Simulation summary

Pnma Ni2Si (100)/Ima2 Ca2Al2O5 (110) stack; r2SCAN+rVV10 with HSE06 band edges (remark: this method failed a lab check: a barrier's change between two metals on one substrate); electron barrier: 2.90 eV; hole barrier: 2.39 eV
monolayer PdSe2 on VTe2; r2SCAN+rVV10 with HSE06 band edges (remark: this method failed a lab check: a barrier's change between two contacts, against spectra); electron barrier: 1.135 eV; hole barrier: 1.11 eV
LaSi on top of Si (001), with interfacial Al; r2SCAN with HSE06 band edges (remark: this method failed its lab check); electron barrier: 0.20 eV; hole barrier: 0.92 eV
P4/mmm TiAl (101)/I-42d SiO2 (101) stack; r2SCAN+rVV10 with HSE06 band edges (remark: this method failed a lab check: a barrier's change between two metals on one substrate); electron barrier: 2.27 eV; hole barrier: 5.56 eV
TaIr3 on top of 6H-SiC (0001); r2SCAN with HSE06 band edges (remark: this method failed its lab check); electron barrier: 1.75 eV; hole barrier: 1.15 eV
LaPd3 on Ge(110); r2SCAN with HSE06 band edges (remark: this method failed its lab check); electron barrier: 0.48 eV; hole barrier: 0.17 eV
Ru (10-11)/monolayer α-In2Se3 (octahedral In down) junction; r2SCAN+rVV10 with HSE06 band edges (remark: the sheet didn't stay whole; this method failed a lab check: a barrier's change between two contacts, against spectra); electron barrier: -0.228 eV; hole barrier: 1.766 eV
monolayer HfSe2 on NiTe2; r2SCAN+rVV10 with HSE06 band edges (remark: this method failed a lab check: a barrier's change between two contacts, against spectra); electron barrier: 0.247 eV; hole barrier: 0.889 eV